Computed values

PBEsol run on ordered Cd0.25Mg0.25Zn0.5S in P3m1, No. 156, neutral Zn vacancy (site 1 of 2), 32-site supercell finished: mean outward shift of the defect site's first shell of neighbours = 0.023 Å, largest shift of a host atom = 0.149 Å
PBEsol run on TiWN in P3m1, No. 156, (11-20) face, film thickness 6.0 Å finished: work function = 3.65 eV
r2SCAN run on ordered Ge0.5Si2.5N4 in Pm, No. 6 finished: lattice constant a = 7.661 Å, lattice constant b = 2.934 Å, lattice constant c = 7.684 Å
PBE run on RuCoGa2 in P4/mmm, No. 123, (110) face, film thickness 6.2 Å finished: work function = 4.79 eV
r2SCAN run on ordered Cd0.5Zn0.5Te in P-4m2, No. 115, (001) biaxial strain, ε∥ = -2% finished: computed widest gap near the Fermi level = 1.236 eV, computed gap between filled and empty levels = 1.236 eV
LAK run on ordered Sn0.5Ge0.5Sb2Se4, 2D form finished: computed widest gap near the Fermi level = 0.315 eV, computed gap between filled and empty levels = 0.315 eV
PBE run on chalcopyrite magnesium silicon nitride in I-42d, No. 122, neutral Mg-on-Si antisite defect, 32-site supercell (remark: doubtful: a missing or small moment may come from starting with too little spin, or none) finished: computed widest gap near the Fermi level = 3.544 eV, computed gap between filled and empty levels = 0.000 eV; vs expt.: undoped MgSiN2 (Pna21): band gap 5.6 eV (X-ray emission and absorption)
PBE+D3(BJ) run on BiSbS3 in Cm, sheet, 2 layers finished: mean distance to the nearest neighbour = 2.564 Å, height between the outermost atoms = 15.48 Å, mean spacing of the layers = 8.903 Å
PW91 run on hexagonal sodium antimonide, Zn at the Na position (11-fold site), on 1 of 18 sublattice sites finished: substitution energy = 1.46 eV
PBEsol run on W2Ga5 in P4/mbm, No. 127, (100) face, film thickness 13.6 Å finished: mean distance to the nearest neighbour = 2.623 Å, distance between the film's outermost nuclei = 12.78 Å, shortest distance between two atoms = 2.501 Å
r2SCAN run on W2Mo in I4/mmm, No. 139, (001) face, film thickness 14.2 Å (remark: doubtful: it includes the strain energy of another functional's geometry) finished: surface energy = 4.37 J/m2
PBEsol run on wurtzite germanium carbide in P63mc, No. 186 finished: volume = 11.9 Å³/atom